Relaxed structures from a DFT study of interstitial Co at the perfect screw dislocation in Ge (Fd-3m)

They can include metastable forms and reference structures, such as a clean host or a free molecule. Learned potentials proposed many of the starting structures, and made any amorphous part.

The defect in the dipole's cell (CoGe576, charge +1, net moment 1.9 μB), relaxed in r2SCAN:
577
Lattice="21.2816 -19.7002 2.0054 20.7081 19.7002 -2.014 0 0 16.0607" pbc="T T T"
Ge 30.176 10.256 -1.009
Ge 27.84 9.488 -0.784
Ge 13.867 6.901 -0.656
Ge 13.874 9.359 -0.716
Ge 25.515 6.232 -0.591
Ge 16.19 10.205 -0.581
Ge 23.174 10.29 -0.577
Ge 25.488 13.593 -0.613
Ge 18.551 6.141 -0.494
Ge 20.865 6.987 -0.49
Ge 20.857 9.447 -0.529
Ge 16.19 12.666 -0.543
Ge 23.167 12.752 -0.519
Ge 18.503 13.509 -0.472
Ge 18.582 3.683 -0.353
Ge 18.479 15.968 -0.333
Ge 20.783 16.823 -0.314
Ge 20.715 19.279 -0.055
Ge 14.185 -0.474 0.046
Ge 16.442 0.38 -0.04
Ge 40.807 0.405 0.004
Ge 5.835 0.471 0.085
Ge 30.032 0.546 0.27
Ge 25.753 -3.645 0.372
Ge 14.113 -2.938 0.372
Ge 5.712 2.92 0.376
Ge 36.07 3.626 0.397
Ge 33.756 2.758 0.519
Ge 8.045 3.669 0.632
Ge 11.828 -6.294 0.746
Ge 11.835 -3.875 0.666
Ge 28.149 -2.835 0.719
Ge 8.046 6.147 0.739
Ge 30.476 -6.992 0.901
Ge 31.365 6.985 0.87
Ge 31.366 9.443 0.947
Ge 30.471 -9.455 0.966
Ge 10.366 9.407 1.027
Ge 9.473 -6.984 1.08
Ge 10.363 6.943 1.099
Ge 32.785 -6.173 1.248
Ge 29.013 6.309 1.202
Ge 12.7 10.187 1.247
Ge 29.04 3.893 1.27
Ge 26.678 10.293 1.277
Ge 26.675 12.762 1.342
Ge 32.795 -3.693 1.359
Ge 7.064 -2.774 1.437
Ge 12.75 2.797 1.405
Ge 15.049 6.106 1.399
Ge 24.353 7.021 1.442
Ge 17.362 9.403 1.442
Ge 24.349 9.481 1.414
Ge 26.716 3.118 1.546
Ge 15.068 3.644 1.547
Ge 22.038 6.177 1.525
Ge 17.368 6.943 1.488
Ge 19.678 10.246 1.48
Ge 19.669 12.705 1.529
Ge 15.019 13.483 1.454
Ge 21.982 13.548 1.514
Ge 4.75 -3.639 1.56
Ge 35.121 -2.937 1.598
Ge 10.751 -0.567 1.673
Ge 26.538 0.701 1.733
Ge 19.753 2.863 1.691
Ge 22.058 3.715 1.66
Ge 21.95 16.006 1.663
Co 26.554 -1.611 1.933
Ge 34.976 -0.488 1.883
Ge 24.324 -0.332 1.934
Ge 17.534 -0.45 2.03
Ge 2.288 0.439 1.987
Ge 12.967 0.369 1.962
Ge 19.833 0.408 1.97
Ge 37.295 0.375 1.988
Ge 6.971 -0.339 2.115
Ge 20.037 -16.839 2.276
Ge 22.342 -15.985 2.298
Ge 22.194 -3.687 2.306
Ge 17.592 -2.907 2.277
Ge 24.515 -2.872 2.348
Ge 22.32 -13.526 2.437
Ge 19.958 -6.995 2.444
Ge 15.286 -3.753 2.382
Ge 37.252 2.824 2.354
Ge 4.541 3.738 2.39
Ge 17.656 -12.764 2.477
Ge 24.635 -12.688 2.516
Ge 17.649 -10.301 2.531
Ge 19.968 -9.458 2.489
Ge 15.303 -6.21 2.525
Ge 22.278 -6.154 2.46
Ge 15.335 -13.606 2.567
Ge 24.637 -10.227 2.553
Ge 10.623 -2.892 2.612
Ge 12.992 -9.491 2.734
Ge 26.957 -9.393 2.699
Ge 12.991 -7.042 2.74
Ge 26.983 -6.936 2.654
Ge 32.537 3.622 2.653
Ge 29.438 -3.767 2.78
Ge 9.198 3.007 2.766
Ge 32.539 6.097 2.798
Ge 29.341 -6.209 2.888
Ge 30.038 0.543 2.892
Ge 9.1 0.597 3.049
Ge 30.178 10.269 3.013
Ge 8.3 -6.128 3.16
Ge 30.185 2.96 3.196
Ge 11.549 6.109 3.179
Ge 33.99 -7.059 3.251
Ge 8.314 -3.654 3.281
Ge 11.55 3.639 3.317
Ge 27.848 7.026 3.277
Ge 13.867 9.394 3.307
Ge 27.846 9.486 3.264
Ge 31.688 -2.933 3.427
Ge 13.872 6.929 3.367
Ge 16.19 10.214 3.436
Ge 23.169 10.282 3.438
Ge 25.483 13.58 3.391
Ge 18.542 6.134 3.519
Ge 25.519 6.227 3.453
Ge 20.858 6.98 3.524
Ge 20.852 9.44 3.484
Ge 16.184 12.673 3.474
Ge 23.164 12.743 3.493
Ge 18.497 13.517 3.546
Ge 36.291 -3.758 3.602
Ge 3.544 -2.836 3.629
Ge 16.258 2.819 3.614
Ge 25.523 3.768 3.597
Ge 38.595 -2.911 3.698
Ge 27.905 -0.503 3.723
Ge 23.226 2.895 3.687
Ge 18.569 3.673 3.661
Ge 18.474 15.978 3.689
Ge 20.777 16.829 3.707
Ge 38.532 -0.453 3.938
Ge 3.376 -0.392 3.985
Ge 20.994 -0.413 4.011
Ge 16.302 0.372 3.984
Ge 23.28 0.436 3.981
Ge 33.942 0.362 4.016
Ge 40.832 0.403 3.99
Ge 20.692 19.283 3.989
Ge 13.984 -0.489 4.096
Ge 5.634 0.458 4.066
Ge 23.519 -16.808 4.278
Ge 18.858 -16.028 4.318
Ge 18.754 -3.732 4.304
Ge 21.056 -2.866 4.294
Ge 31.722 -0.584 4.3
Ge 18.789 -6.191 4.445
Ge 25.791 -3.669 4.429
Ge 14.11 -2.938 4.387
Ge 5.71 2.921 4.394
Ge 36.062 3.641 4.427
Ge 18.831 -13.567 4.464
Ge 25.807 -13.505 4.527
Ge 21.148 -12.723 4.455
Ge 21.141 -10.261 4.499
Ge 23.461 -9.424 4.544
Ge 16.474 -7.031 4.52
Ge 23.459 -6.96 4.494
Ge 14.161 -12.795 4.624
Ge 16.478 -9.492 4.555
Ge 25.784 -6.135 4.606
Ge 11.777 -3.687 4.642
Ge 28.134 -2.868 4.586
Ge 33.744 2.793 4.569
Ge 28.129 -12.695 4.705
Ge 14.162 -10.336 4.692
Ge 28.136 -10.239 4.726
Ge 11.782 -6.166 4.748
Ge 7.99 3.856 4.69
Ge 8.002 6.274 4.774
Ge 31.357 6.946 4.874
Ge 30.475 -9.489 5.003
Ge 30.498 -7.042 4.953
Ge 31.356 9.414 4.955
Ge 9.467 -6.965 5.107
Ge 10.361 6.948 5.119
Ge 10.377 9.403 5.059
Ge 29.042 6.141 5.228
Ge 32.842 -6.315 5.257
Ge 29.044 3.658 5.324
Ge 12.702 10.198 5.299
Ge 26.659 10.318 5.292
Ge 32.884 -3.896 5.36
Ge 7.073 -2.816 5.418
Ge 15.047 6.09 5.413
Ge 24.342 9.483 5.432
Ge 26.658 12.774 5.362
Ge 12.759 2.759 5.452
Ge 22.03 6.176 5.539
Ge 17.366 6.937 5.505
Ge 24.341 7.024 5.465
Ge 17.361 9.4 5.457
Ge 19.679 10.244 5.494
Ge 19.673 12.706 5.541
Ge 15.023 13.481 5.483
Ge 21.988 13.553 5.526
Ge 4.754 -3.66 5.562
Ge 35.143 -2.945 5.627
Ge 26.722 2.879 5.564
Ge 15.074 3.622 5.568
Ge 9.066 0.549 5.691
Ge 19.745 2.864 5.703
Ge 22.051 3.716 5.674
Ge 21.961 16.014 5.675
Ge 26.84 0.409 5.791
Ge 35.177 -0.479 5.927
Ge 17.527 -0.456 5.995
Ge 6.852 -0.389 5.98
Ge 24.514 -0.399 5.981
Ge 19.807 0.408 5.96
Ge 37.436 0.375 6.007
Ge 12.848 0.324 6.126
Ge 2.284 0.437 6.055
Ge 20.044 -16.843 6.285
Ge 22.349 -15.995 6.309
Ge 22.255 -3.694 6.319
Ge 17.579 -2.911 6.285
Ge 15.277 -3.761 6.401
Ge 24.569 -2.844 6.359
Ge 37.274 2.819 6.36
Ge 4.538 3.74 6.403
Ge 22.326 -13.534 6.451
Ge 17.656 -12.757 6.496
Ge 24.641 -12.695 6.531
Ge 17.65 -10.297 6.548
Ge 19.969 -9.456 6.507
Ge 19.961 -6.996 6.463
Ge 15.299 -6.22 6.531
Ge 22.278 -6.154 6.475
Ge 15.337 -13.598 6.596
Ge 24.635 -10.235 6.568
Ge 9.199 2.872 6.636
Ge 12.978 -9.499 6.718
Ge 26.962 -9.429 6.71
Ge 12.977 -7.038 6.704
Ge 26.963 -6.966 6.656
Ge 29.313 -3.709 6.73
Ge 32.507 3.636 6.702
Ge 10.625 -3.022 6.775
Ge 32.523 6.111 6.823
Ge 29.294 -6.171 6.867
Ge 31.718 -0.626 6.946
Ge 30.173 10.25 7.02
Ge 10.72 -0.614 7.061
Ge 8.279 -6.125 7.186
Ge 11.53 6.099 7.193
Ge 27.836 7.024 7.234
Ge 27.838 9.477 7.246
Ge 33.989 -7.046 7.326
Ge 8.274 -3.656 7.33
Ge 31.648 -3.037 7.261
Ge 11.511 3.627 7.306
Ge 13.876 9.356 7.321
Ge 30.196 2.87 7.359
Ge 25.526 6.182 7.442
Ge 13.867 6.898 7.379
Ge 25.488 13.593 7.418
Ge 18.55 6.141 7.536
Ge 20.864 6.985 7.541
Ge 20.856 9.447 7.501
Ge 16.19 10.204 7.453
Ge 23.172 10.294 7.455
Ge 16.191 12.665 7.492
Ge 23.166 12.755 7.512
Ge 36.298 -3.762 7.628
Ge 3.565 -2.839 7.635
Ge 16.275 2.826 7.639
Ge 25.54 3.717 7.567
Ge 18.503 13.51 7.561
Ge 38.594 -2.909 7.731
Ge 23.227 2.89 7.69
Ge 18.579 3.683 7.68
Ge 18.482 15.969 7.705
Ge 20.785 16.826 7.72
Ge 33.845 0.319 7.88
Ge 23.274 0.431 7.93
Ge 38.527 -0.455 8.005
Ge 3.517 -0.39 8.008
Ge 20.974 -0.422 7.993
Ge 27.852 -0.406 7.97
Ge 16.439 0.38 7.991
Ge 40.809 0.406 8.033
Ge 20.714 19.281 7.976
Ge 14.184 -0.476 8.076
Ge 5.835 0.472 8.116
Ge 23.513 -16.805 8.304
Ge 18.869 -16.022 8.328
Ge 18.756 -3.727 8.31
Ge 21.063 -2.876 8.283
Ge 30.059 0.544 8.3
Ge 25.763 -3.667 8.435
Ge 14.11 -2.94 8.403
Ge 5.712 2.922 8.407
Ge 36.07 3.623 8.428
Ge 18.839 -13.564 8.475
Ge 21.153 -12.721 8.466
Ge 21.144 -10.262 8.512
Ge 16.466 -7.03 8.536
Ge 23.456 -6.962 8.508
Ge 18.781 -6.188 8.458
Ge 33.756 2.755 8.549
Ge 25.809 -13.502 8.552
Ge 14.148 -12.777 8.643
Ge 16.473 -9.491 8.571
Ge 23.462 -9.422 8.558
Ge 25.776 -6.129 8.61
Ge 28.085 -2.825 8.606
Ge 14.146 -10.308 8.705
Ge 11.832 -3.877 8.697
Ge 8.045 3.67 8.664
Ge 28.123 -12.67 8.773
Ge 28.131 -10.217 8.772
Ge 11.826 -6.297 8.776
Ge 8.046 6.15 8.773
Ge 30.474 -6.989 8.943
Ge 31.352 6.97 8.901
Ge 30.469 -9.453 9.008
Ge 31.359 9.432 8.977
Ge 9.472 -6.989 9.111
Ge 10.36 6.949 9.136
Ge 10.362 9.417 9.066
Ge 28.998 6.277 9.23
Ge 32.786 -6.177 9.28
Ge 28.986 3.856 9.303
Ge 12.699 10.19 9.281
Ge 26.677 10.29 9.304
Ge 32.789 -3.697 9.391
Ge 12.751 2.793 9.437
Ge 15.051 6.104 9.431
Ge 24.35 9.473 9.437
Ge 26.675 12.759 9.371
Ge 7.064 -2.773 9.467
Ge 17.368 6.943 9.519
Ge 24.356 7.011 9.459
Ge 17.364 9.402 9.474
Ge 19.679 10.246 9.51
Ge 15.014 13.483 9.488
Ge 21.982 13.552 9.544
Ge 4.75 -3.638 9.591
Ge 35.117 -2.939 9.634
Ge 26.705 2.918 9.584
Ge 15.068 3.642 9.579
Ge 22.04 6.171 9.551
Ge 19.67 12.705 9.56
Ge 10.749 -0.569 9.703
Ge 19.756 2.859 9.717
Ge 22.062 3.709 9.683
Ge 21.953 16.009 9.695
Ge 34.983 -0.49 9.912
Ge 26.627 0.452 9.884
Ge 24.37 -0.398 9.995
Ge 2.288 0.441 10.018
Ge 12.966 0.366 9.992
Ge 19.833 0.404 9.997
Ge 37.301 0.375 10.017
Ge 17.534 -0.453 10.057
Ge 6.971 -0.339 10.146
Ge 20.038 -16.839 10.305
Ge 22.343 -15.984 10.328
Ge 22.235 -3.698 10.328
Ge 17.592 -2.911 10.303
Ge 15.285 -3.756 10.41
Ge 24.54 -2.843 10.364
Ge 37.255 2.824 10.384
Ge 4.542 3.742 10.421
Ge 22.32 -13.525 10.468
Ge 17.655 -12.766 10.507
Ge 24.635 -12.685 10.547
Ge 19.966 -9.461 10.519
Ge 19.957 -7.001 10.473
Ge 22.271 -6.156 10.486
Ge 15.334 -13.608 10.598
Ge 17.648 -10.303 10.561
Ge 24.636 -10.223 10.584
Ge 15.301 -6.213 10.555
Ge 10.623 -2.894 10.643
Ge 26.953 -9.38 10.729
Ge 26.961 -6.921 10.67
Ge 32.547 3.64 10.683
Ge 12.986 -9.498 10.764
Ge 12.988 -7.047 10.771
Ge 29.311 -3.65 10.763
Ge 9.199 3.006 10.796
Ge 32.546 6.11 10.827
Ge 29.297 -6.125 10.877
Ge 30.091 0.591 10.943
Ge 30.177 10.267 11.041
Ge 9.1 0.597 11.079
Ge 8.299 -6.13 11.189
Ge 30.195 3.001 11.224
Ge 11.551 6.108 11.208
Ge 33.984 -7.056 11.286
Ge 8.313 -3.655 11.312
Ge 11.552 3.638 11.348
Ge 27.845 7.023 11.299
Ge 13.867 9.395 11.338
Ge 27.845 9.484 11.292
Ge 31.624 -2.898 11.412
Ge 13.873 6.929 11.398
Ge 25.484 13.58 11.419
Ge 18.545 6.133 11.547
Ge 25.52 6.214 11.465
Ge 20.86 6.98 11.547
Ge 20.854 9.44 11.511
Ge 16.191 10.213 11.466
Ge 23.171 10.282 11.46
Ge 16.184 12.673 11.504
Ge 23.166 12.742 11.519
Ge 36.283 -3.758 11.639
Ge 16.259 2.817 11.642
Ge 25.531 3.758 11.578
Ge 18.497 13.517 11.576
Ge 38.589 -2.911 11.733
Ge 3.546 -2.834 11.66
Ge 23.23 2.901 11.712
Ge 18.57 3.673 11.686
Ge 18.474 15.978 11.719
Ge 20.777 16.829 11.738
Ge 27.95 -0.335 11.848
Ge 38.531 -0.452 11.971
Ge 3.377 -0.391 12.016
Ge 20.994 -0.418 12.033
Ge 16.3 0.37 12.01
Ge 23.273 0.445 11.985
Ge 33.961 0.369 12.045
Ge 40.832 0.404 12.022
Ge 20.691 19.283 12.02
Ge 13.982 -0.492 12.125
Ge 5.634 0.46 12.097
Ge 23.52 -16.805 12.309
Ge 18.86 -16.027 12.348
Ge 18.76 -3.731 12.328
Ge 21.063 -2.873 12.299
Ge 31.744 -0.568 12.33
Ge 25.739 -3.635 12.443
Ge 14.111 -2.94 12.416
Ge 5.711 2.923 12.424
Ge 18.833 -13.566 12.494
Ge 21.149 -12.72 12.485
Ge 21.143 -10.257 12.529
Ge 23.458 -6.951 12.521
Ge 18.792 -6.189 12.474
Ge 36.067 3.645 12.456
Ge 25.808 -13.5 12.558
Ge 16.48 -9.489 12.584
Ge 23.462 -9.415 12.575
Ge 16.477 -7.029 12.55
Ge 25.777 -6.104 12.629
Ge 28.044 -2.754 12.597
Ge 33.749 2.8 12.595
Ge 14.166 -12.787 12.654
Ge 28.128 -12.684 12.736
Ge 14.165 -10.331 12.722
Ge 11.778 -3.688 12.672
Ge 7.99 3.858 12.718
Ge 28.13 -10.224 12.755
Ge 11.782 -6.167 12.777
Ge 8.002 6.278 12.801
Ge 31.36 6.955 12.904
Ge 30.457 -9.439 13.02
Ge 30.463 -6.972 12.963
Ge 31.358 9.421 12.986
Ge 9.467 -6.966 13.137
Ge 10.358 6.961 13.138
Ge 10.37 9.421 13.069
Ge 32.822 -6.296 13.28
Ge 29.043 6.159 13.256
Ge 12.697 10.208 13.323
Ge 26.661 10.319 13.319
Ge 32.823 -3.876 13.366
Ge 7.074 -2.815 13.448
Ge 29.044 3.681 13.352
Ge 15.05 6.089 13.442
Ge 26.659 12.775 13.391
Ge 12.762 2.757 13.482
Ge 17.369 6.936 13.534
Ge 24.341 7.029 13.474
Ge 17.363 9.399 13.486
Ge 24.342 9.486 13.454
Ge 19.682 10.243 13.522
Ge 15.018 13.484 13.509
Ge 4.756 -3.66 13.592
Ge 35.106 -2.939 13.647
Ge 26.703 2.951 13.585
Ge 15.077 3.621 13.597
Ge 22.029 6.184 13.564
Ge 19.675 12.705 13.57
Ge 21.99 13.551 13.555
Ge 9.068 0.55 13.72
Ge 19.746 2.866 13.727
Ge 22.05 3.727 13.691
Ge 21.962 16.012 13.703
Ge 26.805 0.51 13.857
Ge 17.523 -0.456 14.02
Ge 35.176 -0.476 13.963
Ge 6.853 -0.388 14.01
Ge 24.5 -0.376 13.988
Ge 19.801 0.41 13.976
Ge 37.436 0.376 14.04
Ge 2.284 0.437 14.086
Ge 12.849 0.323 14.156
Ge 20.045 -16.842 14.316
Ge 22.35 -15.992 14.34
Ge 22.243 -3.684 14.34
Ge 17.585 -2.91 14.31
Ge 15.281 -3.76 14.43
Ge 24.545 -2.82 14.382
Ge 37.275 2.821 14.391
Ge 4.538 3.74 14.433
Ge 22.327 -13.531 14.481
Ge 17.659 -12.754 14.526
Ge 19.971 -9.452 14.537
Ge 19.966 -6.991 14.494
Ge 22.283 -6.144 14.506
Ge 15.34 -13.594 14.625
Ge 24.641 -12.689 14.562
Ge 17.653 -10.293 14.578
Ge 24.635 -10.228 14.598
Ge 15.302 -6.218 14.561
Ge 12.981 -9.495 14.748
Ge 26.959 -9.41 14.74
Ge 12.979 -7.035 14.735
Ge 26.955 -6.938 14.684
Ge 9.2 2.873 14.664
Ge 32.51 3.637 14.728
Ge 29.257 -3.623 14.766
Ge 10.626 -3.021 14.806
Ge 29.274 -6.114 14.905
Ge 32.525 6.114 14.852
Ge 31.707 -0.609 14.973
Ge 10.721 -0.613 15.091
Ge 8.279 -6.124 15.215
Ge 11.53 6.103 15.214
Ge 33.98 -7.035 15.348
Ge 31.626 -3.016 15.298
Ge 11.511 3.631 15.33
Ge 27.839 7.037 15.265
Ge 8.275 -3.655 15.36
Ge 30.196 2.87 15.377
Ge 36.283 -3.759 15.644
Ge 25.509 3.781 15.572
Ge 3.567 -2.839 15.664
Ge 16.277 2.827 15.669
Ge 23.211 2.914 15.716
Ge 38.585 -2.909 15.754
Ge 33.837 0.325 15.913
Ge 23.249 0.457 15.92
Ge 38.525 -0.456 16.038
Ge 3.517 -0.391 16.037
Ge 20.957 -0.408 16.015
Ge 27.812 -0.371 15.958
Ge 23.513 -16.804 16.335
Ge 18.753 -3.723 16.343
Ge 21.056 -2.861 16.301
Ge 18.87 -16.02 16.359
Ge 18.841 -13.562 16.506
Ge 21.155 -12.717 16.496
Ge 21.147 -10.256 16.543
Ge 23.466 -6.948 16.541
Ge 18.784 -6.184 16.488
Ge 25.809 -13.502 16.581
Ge 16.475 -9.488 16.601
Ge 23.465 -9.413 16.591
Ge 16.468 -7.027 16.567
Ge 14.15 -12.774 16.672
Ge 14.148 -10.305 16.735
Ge 25.792 -6.116 16.666
Ge 28.123 -12.669 16.8
Ge 28.131 -10.216 16.795
